| Compound | Space group | lab value | Theory | Bulk modulus K [GPa] |
|---|---|---|---|---|
| ordered CuInS0.5Te1.5 | C2 | - | MACE-MPA-0 (machine-learned potential) | 47 |
| ZrGeO4 | I41/a | bulk modulus 238 GPa | r²SCAN | 228 |